Simulation summary

Task: estimate the r2SCAN result for an O atom (bonded to 1 In and 2 Ga; to 2 In and 2 Ga without the defect; 3.47 Å from the defect) at interstitial H (charge -1; as a hydroxyl; nearest metals In at 2.4 Å, In at 2.5 Å, In at 2.5 Å, In at 2.9 Å and Ga at 3.2 Å) in amorphous indium gallium oxide with an atomic In:Ga ratio of 2:1 (remark: not checked against measurements; a learned potential made the glass; it may ionize in a larger cell; metals trap two of the electrons, and in HSE06 such forms are almost never as stable as charge +1; includes a lasting rearrangement of the glass; without the cell's charged background, about 0.2 eV higher per unit of positive charge; with the core hole its sign may differ).
Answer: O 1s binding energy shift in the initial-state approximation, relative to the O mean in the pristine film 0.08 eV and O 1s binding energy shift without final-state effects, relative to the same atom in the absence of the defect 0.10 eV

Task: estimate the r2SCAN result for an O atom (bonded to 2 Ga and 1 Zn; 2.84 Å from the defect) at interstitial H (charge -1; as a hydroxyl; nearest metals Ga at 2.5 Å, Ga at 2.7 Å, In at 2.7 Å, In at 2.7 Å and Zn at 2.8 Å) in amorphous In-Ga-Zn-O (In:Ga:Zn = 1:4:1) (remark: not checked against measurements; a learned potential made the glass; metals trap two of the electrons, and in HSE06 such forms are almost never as stable as charge +1; includes a lasting rearrangement of the glass; without the cell's charged background, about 0.2 eV higher per unit of positive charge; with the core hole its sign may differ).
Answer: O 1s binding energy shift in the initial-state approximation, relative to the O mean in the pristine film 0.10 eV and O 1s binding energy shift without final-state effects, relative to the same atom in the absence of the defect -0.37 eV

Q: What does r2SCAN give for an O atom (bonded to 2 Ga and 1 Zn; 2.48 Å from the defect) at an O vacancy holding two H (charge +2; as one H on metal and a hydroxyl; the missing O was bonded to 2 Ga and 1 Zn; nearest metals Ga at 1.8 Å, Ga at 2.1 Å, Zn at 2.5 Å, Ga at 2.9 Å and Ga at 3.1 Å) in amorphous gallium zinc oxide with an atomic Ga:Zn ratio of 5:1 (remark: not checked against measurements; a learned potential made the glass; without the cell's charged background, about 0.2 eV higher per unit of positive charge; with the core hole its sign may differ)?
A: The O 1s binding energy shift in the initial-state approximation, relative to the O mean in the pristine film is 0.42 eV and the O 1s binding energy shift without final-state effects, relative to the same atom in the absence of the defect is 0.66 eV.

Q: What does r2SCAN give for an O atom (neighbours Ga at 1.81 Å (which has 4 O), Zn at 1.87 Å (4 O), Zn at 2.07 Å (5 O); 2.63 Å from the defect) at an O vacancy (charge +2; the missing O was bonded to 2 Ga and 2 Zn; nearest metals Ga at 2.2 Å, Zn at 2.4 Å, Zn at 2.5 Å, Ga at 2.6 Å and Ga at 3.2 Å) in amorphous gallium zinc oxide with an atomic Ga:Zn ratio of 1:1 (remark: not checked against measurements; a learned potential made the glass; without the cell's charged background, about 0.2 eV higher per unit of positive charge; with the core hole its sign may differ)?
A: The O 1s binding energy shift in the initial-state approximation, relative to the O mean in the pristine film is -0.30 eV and the O 1s binding energy shift without final-state effects, relative to the same atom in the absence of the defect is 0.74 eV.

Q: What does r2SCAN give for an O atom (bonded to 3 In; 3.41 Å from the defect) at an O vacancy holding one H (charge -1; as H on metal; the missing O was bonded to 2 In and 2 Zn; nearest metals Zn at 1.8 Å, Zn at 1.9 Å, In at 2.4 Å, In at 3.1 Å and Zn at 3.5 Å) in amorphous In-Ga-Zn-O (In:Ga:Zn = 2:1:3) (remark: not checked against measurements; a learned potential made the glass; the structure isn't a minimum in HSE06; it may ionize in a larger cell; metals trap two of the electrons, and in HSE06 such forms are almost never as stable as charge +1; without the cell's charged background, about 0.2 eV higher per unit of positive charge; with the core hole its sign may differ)?
A: The O 1s binding energy shift in the initial-state approximation, relative to the O mean in the pristine film is -0.50 eV and the O 1s binding energy shift without final-state effects, relative to the same atom in the absence of the defect is -0.30 eV.

Q: What does r2SCAN give for an O atom (bonded to 3 In; 3.14 Å from the defect) at interstitial H (charge -1; as a hydroxyl; nearest metals Zn at 2.6 Å, In at 2.9 Å, In at 2.9 Å, Ga at 3.0 Å and In at 3.1 Å) in amorphous In-Ga-Zn-O (In:Ga:Zn = 3:1:1) (remark: not checked against measurements; a learned potential made the glass; it may ionize in a larger cell; metals trap two of the electrons, and in HSE06 such forms are almost never as stable as charge +1; without the cell's charged background, about 0.2 eV higher per unit of positive charge; with the core hole its sign may differ)?
A: The O 1s binding energy shift in the initial-state approximation, relative to the O mean in the pristine film is -0.22 eV and the O 1s binding energy shift without final-state effects, relative to the same atom in the absence of the defect is -0.15 eV.

Q: What does r2SCAN give for an O atom (bonded to 4 Zn; 3.66 Å from the defect) at an O vacancy holding one H (charge -1; as H on metal; the missing O was bonded to 1 Ga and 3 Zn; nearest metals Ga at 1.7 Å, Zn at 1.9 Å, Zn at 2.1 Å, Zn at 2.3 Å and Ga at 3.5 Å) in amorphous gallium zinc oxide with an atomic Ga:Zn ratio of 1:2 (remark: not checked against measurements; a learned potential made the glass; metals trap two of the electrons, and in HSE06 such forms are almost never as stable as charge +1; without the cell's charged background, about 0.2 eV higher per unit of positive charge; with the core hole its sign may differ)?
A: The O 1s binding energy shift in the initial-state approximation, relative to the O mean in the pristine film is -0.39 eV and the O 1s binding energy shift without final-state effects, relative to the same atom in the absence of the defect is 0.07 eV.

Task: estimate the r2SCAN result for an O atom (bonded to 1 In and 3 Zn; 3.40 Å from the defect) at an O vacancy (charge +2; the missing O was bonded to 2 In and 2 Zn; nearest metals Zn at 2.2 Å, Zn at 2.7 Å, In at 2.8 Å, In at 3.0 Å and Zn at 3.1 Å) in amorphous indium zinc oxide with an atomic In:Zn ratio of 1:2 (remark: not checked against measurements; a learned potential made the glass; without the cell's charged background, about 0.2 eV higher per unit of positive charge; with the core hole its sign may differ).
Answer: O 1s binding energy shift in the initial-state approximation, relative to the O mean in the pristine film 0.22 eV and O 1s binding energy shift without final-state effects, relative to the same atom in the absence of the defect 0.16 eV

Q: What does r2SCAN give for an O atom (bonded to 3 In and 1 Ga; 4.00 Å from the defect) at interstitial H (charge +1; as a hydroxyl; nearest metals In at 2.6 Å, Ga at 2.6 Å, Ga at 2.7 Å, In at 2.9 Å and In at 2.9 Å) in amorphous indium gallium oxide with an atomic In:Ga ratio of 3:1 (remark: not checked against measurements; a learned potential made the glass; without the cell's charged background, about 0.2 eV higher per unit of positive charge; with the core hole its sign may differ)?
A: The O 1s binding energy shift in the initial-state approximation, relative to the O mean in the pristine film is 0.43 eV and the O 1s binding energy shift without final-state effects, relative to the same atom in the absence of the defect is 0.13 eV.

Q: What does r2SCAN give for an O atom (bonded to 2 In and 2 Ga; 3.09 Å from the defect) at an O vacancy (charge +2; the missing O was bonded to 1 In, 1 Ga and 1 Zn; nearest metals Ga at 2.1 Å, Zn at 2.1 Å, In at 2.2 Å, Ga at 3.1 Å and Ga at 3.3 Å) in amorphous In-Ga-Zn-O (In:Ga:Zn = 3:2:1) (remark: not checked against measurements; a learned potential made the glass; without the cell's charged background, about 0.2 eV higher per unit of positive charge; with the core hole its sign may differ)?
A: The O 1s binding energy shift in the initial-state approximation, relative to the O mean in the pristine film is 0.58 eV and the O 1s binding energy shift without final-state effects, relative to the same atom in the absence of the defect is 0.20 eV.

Q: What does r2SCAN give for an O atom (bonded to 1 In and 2 Zn; 2.51 Å from the defect) at interstitial H (charge -1; as H on metal; nearest metals Ga at 1.7 Å, In at 1.9 Å, In at 2.3 Å, Zn at 3.2 Å and Ga at 3.5 Å) in amorphous In-Ga-Zn-O (In:Ga:Zn = 3:1:2) (remark: not checked against measurements; a learned potential made the glass; usually not the lowest form at this charge; without the cell's charged background, about 0.2 eV higher per unit of positive charge; with the core hole its sign may differ)?
A: The O 1s binding energy shift in the initial-state approximation, relative to the O mean in the pristine film is -0.46 eV and the O 1s binding energy shift without final-state effects, relative to the same atom in the absence of the defect is -0.32 eV.

Task: estimate the r2SCAN result for an O atom (bonded to 3 Ga; 2.73 Å from the defect) at an O vacancy (charge +2; the missing O was bonded to 1 In and 3 Ga; nearest metals Ga at 2.2 Å, Ga at 2.3 Å, Ga at 2.3 Å, In at 2.7 Å and Ga at 3.0 Å) in amorphous indium gallium oxide with an atomic In:Ga ratio of 1:1 (remark: not checked against measurements; a learned potential made the glass; without the cell's charged background, about 0.2 eV higher per unit of positive charge; with the core hole its sign may differ).
Answer: O 1s binding energy shift in the initial-state approximation, relative to the O mean in the pristine film 1.18 eV and O 1s binding energy shift without final-state effects, relative to the same atom in the absence of the defect 0.65 eV

Task: estimate the r2SCAN result for an O atom (bonded to 1 Ga and 2 Zn; 2.72 Å from the defect) at an O vacancy (charge 0; the missing O was bonded to 1 Ga and 3 Zn; nearest metals Zn at 1.4 Å, Zn at 1.8 Å, Zn at 1.9 Å, Ga at 3.0 Å and Zn at 3.4 Å) in amorphous Ga-Zn oxide (Ga:Zn = 1:5) (remark: not checked against measurements; a learned potential made the glass; includes a lasting rearrangement of the glass; with the core hole its sign may differ).
Answer: O 1s binding energy shift in the initial-state approximation, relative to the O mean in the pristine film -0.06 eV and O 1s binding energy shift without final-state effects, relative to the same atom in the absence of the defect 0.26 eV

Task: estimate the r2SCAN result for an O atom (bonded to 4 Zn; 3.07 Å from the defect) at interstitial H (charge +1; as a hydroxyl; nearest metals Zn at 2.4 Å, Zn at 2.6 Å, Zn at 2.6 Å, Zn at 2.8 Å and Zn at 2.9 Å) in amorphous In-Zn oxide (In:Zn = 1:5) (remark: not checked against measurements; a learned potential made the glass; includes a lasting rearrangement of the glass; without the cell's charged background, about 0.2 eV higher per unit of positive charge; with the core hole its sign may differ).
Answer: O 1s binding energy shift in the initial-state approximation, relative to the O mean in the pristine film -0.11 eV and O 1s binding energy shift without final-state effects, relative to the same atom in the absence of the defect 0.00 eV

Q: What does r2SCAN give for an O atom (bonded to 3 Ga; 2.94 Å from the defect) at an O vacancy (charge +2; the missing O was bonded to 2 Ga; nearest metals Ga at 2.7 Å, Ga at 2.7 Å, Ga at 2.9 Å, Ga at 2.9 Å and Ga at 3.4 Å) in amorphous indium gallium oxide with an atomic In:Ga ratio of 1:5 (remark: not checked against measurements; a learned potential made the glass; includes a lasting rearrangement of the glass; without the cell's charged background, about 0.2 eV higher per unit of positive charge; with the core hole its sign may differ)?
A: The O 1s binding energy shift in the initial-state approximation, relative to the O mean in the pristine film is 0.09 eV and the O 1s binding energy shift without final-state effects, relative to the same atom in the absence of the defect is -0.32 eV.

Q: What does r2SCAN give for an O atom (neighbours In at 2.08 Å (which has 4 O), In at 2.20 Å (5 O), In at 2.23 Å (5 O), In at 2.23 Å (6 O); 2.69 Å from the defect) at an O vacancy holding one H (charge +1; as H on metal; the missing O was bonded to 2 In and 2 Zn; nearest metals Zn at 1.9 Å, In at 2.2 Å, In at 2.3 Å, Zn at 2.7 Å and In at 3.8 Å) in amorphous In-Zn oxide (In:Zn = 5:1) (remark: not checked against measurements; a learned potential made the glass; without the cell's charged background, about 0.2 eV higher per unit of positive charge; with the core hole its sign may differ)?
A: The O 1s binding energy shift in the initial-state approximation, relative to the O mean in the pristine film is 0.30 eV and the O 1s binding energy shift without final-state effects, relative to the same atom in the absence of the defect is 0.42 eV.

Q: What does r2SCAN give for an O atom (bonded to 2 In and 2 Zn; 2.75 Å from the defect) at an O vacancy (charge +2; the missing O was bonded to 1 In, 1 Ga and 1 Zn; nearest metals In at 2.3 Å, Zn at 2.7 Å, Zn at 2.7 Å, Ga at 3.2 Å and Ga at 3.4 Å) in amorphous In-Ga-Zn-O (In:Ga:Zn = 4:2:3) (remark: not checked against measurements; a learned potential made the glass; includes a lasting rearrangement of the glass; without the cell's charged background, about 0.2 eV higher per unit of positive charge; with the core hole its sign may differ)?
A: The O 1s binding energy shift in the initial-state approximation, relative to the O mean in the pristine film is 0.35 eV and the O 1s binding energy shift without final-state effects, relative to the same atom in the absence of the defect is 0.20 eV.

Task: estimate the r2SCAN result for an O atom (bonded to 3 Ga; to 2 Ga and 1 Zn without the defect; 1.64 Å from the defect) at an O vacancy with one H 3.9 Å away (charge -1; as H on metal; the missing O was bonded to 2 Ga and 1 Zn; the metals nearest to the vacant site are Ga at 1.3 Å, Ga at 2.1 Å, In at 2.1 Å, Ga at 3.3 Å and Ga at 3.4 Å) in amorphous In-Ga-Zn oxide (In:Ga:Zn = 1:2:1) (remark: not checked against measurements; a learned potential made the glass; metals trap two of the electrons, and in HSE06 such forms are almost never as stable as charge +1; without the cell's charged background, about 0.2 eV higher per unit of positive charge; with the core hole its sign may differ).
Answer: O 1s binding energy shift in the initial-state approximation, relative to the O mean in the pristine film -0.20 eV and O 1s binding energy shift without final-state effects, relative to the same atom in the absence of the defect -0.40 eV

Q: What does r2SCAN give for an O atom (bonded to 4 Ga; 3.90 Å from the defect) at an O vacancy (charge +2; the missing O was bonded to 4 Ga; nearest metals Ga at 2.1 Å, Ga at 2.2 Å, Ga at 2.3 Å, Ga at 2.5 Å and Ga at 3.4 Å) in amorphous Ga2O3 (remark: not checked against measurements; a learned potential made the glass; without the cell's charged background, about 0.2 eV higher per unit of positive charge; with the core hole its sign may differ)?
A: The O 1s binding energy shift in the initial-state approximation, relative to the O mean in the pristine film is 0.40 eV and the O 1s binding energy shift without final-state effects, relative to the same atom in the absence of the defect is 0.29 eV.

Q: What does r2SCAN give for an O atom (bonded to 2 Ga and 1 Zn; 3.11 Å from the defect) at an O vacancy with one H 3.7 Å away (charge -1; as H on metal; the missing O was bonded to 2 Ga and 1 Zn; the metals nearest to the vacant site are Zn at 1.4 Å, In at 1.9 Å, Zn at 2.3 Å, Ga at 3.0 Å and Zn at 3.3 Å) in amorphous In-Ga-Zn oxide (In:Ga:Zn = 1:1:2) (remark: not checked against measurements; a learned potential made the glass; metals trap two of the electrons, and in HSE06 such forms are almost never as stable as charge +1; without the cell's charged background, about 0.2 eV higher per unit of positive charge; with the core hole its sign may differ)?
A: The O 1s binding energy shift in the initial-state approximation, relative to the O mean in the pristine film is 0.23 eV and the O 1s binding energy shift without final-state effects, relative to the same atom in the absence of the defect is -0.04 eV.

Task: estimate the r2SCAN result for an O atom (bonded to 2 In and 1 Zn; 2.65 Å from the defect) at interstitial H (charge -1; as H on metal; nearest metals In at 1.9 Å, In at 2.0 Å, Zn at 2.5 Å, In at 3.0 Å and In at 3.6 Å) in amorphous In-Ga-Zn oxide (In:Ga:Zn = 10:1:1) (remark: not checked against measurements; a learned potential made the glass; usually not the lowest form at this charge; without the cell's charged background, about 0.2 eV higher per unit of positive charge; with the core hole its sign may differ).
Answer: O 1s binding energy shift in the initial-state approximation, relative to the O mean in the pristine film -0.73 eV and O 1s binding energy shift without final-state effects, relative to the same atom in the absence of the defect -0.25 eV

Q: What does r2SCAN give for an O atom (bonded to 2 In and 1 Ga; 3.33 Å from the defect) at an O vacancy (charge +2; the missing O was bonded to 3 In and 1 Ga; nearest metals Ga at 2.3 Å, In at 2.6 Å, In at 2.6 Å, In at 2.6 Å and Zn at 2.7 Å) in amorphous In-Ga-Zn oxide (In:Ga:Zn = 4:1:1) (remark: not checked against measurements; a learned potential made the glass; without the cell's charged background, about 0.2 eV higher per unit of positive charge; with the core hole its sign may differ)?
A: The O 1s binding energy shift in the initial-state approximation, relative to the O mean in the pristine film is -0.53 eV and the O 1s binding energy shift without final-state effects, relative to the same atom in the absence of the defect is 0.37 eV.

Q: What does r2SCAN give for an O atom (bonded to 2 In and 2 Zn; 2.13 Å from the defect) at interstitial H (charge +1; as a hydroxyl; nearest metals Zn at 2.4 Å, In at 2.6 Å, Zn at 2.8 Å, In at 2.9 Å and In at 2.9 Å) in amorphous indium zinc oxide with an atomic In:Zn ratio of 2:1 (remark: not checked against measurements; a learned potential made the glass; without the cell's charged background, about 0.2 eV higher per unit of positive charge; with the core hole its sign may differ)?
A: The O 1s binding energy shift in the initial-state approximation, relative to the O mean in the pristine film is 0.28 eV and the O 1s binding energy shift without final-state effects, relative to the same atom in the absence of the defect is 0.17 eV.

Q: What does r2SCAN give for an O atom (bonded to 1 In and 2 Ga; 3.59 Å from the defect) at an O vacancy holding one H (charge +1; as H on metal; the missing O was bonded to 1 In and 2 Ga; nearest metals Ga at 1.8 Å, In at 2.2 Å, Ga at 2.5 Å, Ga at 3.4 Å and Ga at 3.8 Å) in amorphous In-Ga-Zn-O (In:Ga:Zn = 2:3:1) (remark: not checked against measurements; a learned potential made the glass; without the cell's charged background, about 0.2 eV higher per unit of positive charge; with the core hole its sign may differ)?
A: The O 1s binding energy shift in the initial-state approximation, relative to the O mean in the pristine film is -0.32 eV and the O 1s binding energy shift without final-state effects, relative to the same atom in the absence of the defect is -0.10 eV.

Task: estimate the r2SCAN result for an O atom (neighbours Ga at 1.77 Å (which has 3 O), Zn at 1.96 Å (4 O), In at 2.19 Å (5 O); 3.48 Å from the defect) at an O vacancy (charge +2; the missing O was bonded to 1 Ga and 2 Zn; nearest metals Zn at 2.2 Å, Ga at 2.7 Å, Zn at 2.8 Å, Zn at 3.0 Å and Ga at 3.5 Å) in InGaZnO$_4$ (amorphous, quench rate = 3 K/ps) (remark: not checked against measurements; a learned potential made the glass; includes a lasting rearrangement of the glass; without the cell's charged background, about 0.2 eV higher per unit of positive charge; with the core hole its sign may differ).
Answer: O 1s binding energy shift in the initial-state approximation, relative to the O mean in the pristine film 0.65 eV and O 1s binding energy shift without final-state effects, relative to the same atom in the absence of the defect 1.10 eV

Q: What does r2SCAN give for an O atom (bonded to 2 In and 1 Zn; 2.68 Å from the defect) at an O vacancy holding two H (charge +2; as one H on metal and a hydroxyl; the missing O was bonded to 2 In and 2 Zn; nearest metals Zn at 1.9 Å, In at 2.1 Å, Zn at 2.6 Å, In at 3.0 Å and In at 3.6 Å) in amorphous indium zinc oxide with an atomic In:Zn ratio of 1:1 (remark: not checked against measurements; a learned potential made the glass; without the cell's charged background, about 0.2 eV higher per unit of positive charge; with the core hole its sign may differ)?
A: The O 1s binding energy shift in the initial-state approximation, relative to the O mean in the pristine film is -0.02 eV and the O 1s binding energy shift without final-state effects, relative to the same atom in the absence of the defect is -0.01 eV.

Task: estimate the r2SCAN result for an O atom (bonded to 1 In and 2 Ga; 3.84 Å from the defect) at an O vacancy holding one H (charge +1; as H on metal; the missing O was bonded to 1 In and 2 Ga; nearest metals Ga at 1.8 Å, Ga at 1.9 Å, In at 2.1 Å, Ga at 3.0 Å and Ga at 3.3 Å) in amorphous In-Ga oxide (In:Ga = 1:2) (remark: not checked against measurements; a learned potential made the glass; without the cell's charged background, about 0.2 eV higher per unit of positive charge; with the core hole its sign may differ).
Answer: O 1s binding energy shift in the initial-state approximation, relative to the O mean in the pristine film -0.62 eV and O 1s binding energy shift without final-state effects, relative to the same atom in the absence of the defect -0.06 eV

Task: estimate the r2SCAN result for an O atom (bonded to 3 Ga; 1.80 Å from the defect) at an O vacancy (charge 0; the missing O was bonded to 3 Ga; nearest metals Ga at 1.6 Å, Ga at 2.5 Å, Zn at 2.6 Å, Ga at 2.6 Å and Ga at 3.3 Å) in amorphous In-Ga-Zn-O (In:Ga:Zn = 1:3:2) (remark: not checked against measurements; a learned potential made the glass; with the core hole its sign may differ).
Answer: O 1s binding energy shift in the initial-state approximation, relative to the O mean in the pristine film 0.44 eV and O 1s binding energy shift without final-state effects, relative to the same atom in the absence of the defect -0.57 eV

Q: What does r2SCAN give for an O atom (bonded to 1 Ga and 2 Zn; 3.02 Å from the defect) at interstitial H (charge -1; as a hydroxyl; nearest metals Zn at 2.6 Å, Zn at 2.7 Å, Zn at 2.9 Å, Ga at 3.0 Å and In at 3.2 Å) in amorphous In-Ga-Zn oxide (In:Ga:Zn = 1:3:6) (remark: not checked against measurements; a learned potential made the glass; it may ionize in a larger cell; metals trap two of the electrons, and in HSE06 such forms are almost never as stable as charge +1; without the cell's charged background, about 0.2 eV higher per unit of positive charge; with the core hole its sign may differ)?
A: The O 1s binding energy shift in the initial-state approximation, relative to the O mean in the pristine film is 0.01 eV and the O 1s binding energy shift without final-state effects, relative to the same atom in the absence of the defect is -0.15 eV.

Q: What does r2SCAN give for an O atom (bonded to 1 In and 4 Zn; 2.77 Å from the defect) at an O vacancy holding one H (charge -1; as H on metal; the missing O was bonded to 1 In and 3 Zn; nearest metals Zn at 1.9 Å, Zn at 2.0 Å, Zn at 2.1 Å, In at 2.2 Å and Zn at 3.1 Å) in amorphous indium zinc oxide with an atomic In:Zn ratio of 1:3 (remark: not checked against measurements; a learned potential made the glass; it may ionize in a larger cell; metals trap two of the electrons, and in HSE06 such forms are almost never as stable as charge +1; without the cell's charged background, about 0.2 eV higher per unit of positive charge; with the core hole its sign may differ)?
A: The O 1s binding energy shift in the initial-state approximation, relative to the O mean in the pristine film is -0.19 eV and the O 1s binding energy shift without final-state effects, relative to the same atom in the absence of the defect is -0.05 eV.

Task: estimate the r2SCAN result for an O atom (bonded to 3 In; 2.71 Å from the defect) at an O vacancy holding two H (charge 0; as two H on metals; the missing O was bonded to 2 In and 2 Zn; nearest metals In at 2.1 Å, Zn at 2.3 Å, In at 2.4 Å, Zn at 2.6 Å and Zn at 3.7 Å) in amorphous In-Ga-Zn-O (In:Ga:Zn = 5:1:3) (remark: not checked against measurements; a learned potential made the glass; with the core hole its sign may differ).
Answer: O 1s binding energy shift in the initial-state approximation, relative to the O mean in the pristine film -0.61 eV and O 1s binding energy shift without final-state effects, relative to the same atom in the absence of the defect -0.08 eV

Q: What does r2SCAN give for an O atom (bonded to 1 In, 1 Ga and 1 Zn; 3.73 Å from the defect) at an O vacancy (charge +2; the missing O was bonded to 1 In, 1 Ga and 2 Zn; nearest metals Ga at 2.1 Å, Zn at 2.4 Å, In at 2.6 Å, Zn at 2.8 Å and In at 3.1 Å) in amorphous In-Ga-Zn-O (In:Ga:Zn = 2:1:2) (remark: not checked against measurements; a learned potential made the glass; includes a lasting rearrangement of the glass; without the cell's charged background, about 0.2 eV higher per unit of positive charge; with the core hole its sign may differ)?
A: The O 1s binding energy shift in the initial-state approximation, relative to the O mean in the pristine film is -0.58 eV and the O 1s binding energy shift without final-state effects, relative to the same atom in the absence of the defect is -0.04 eV.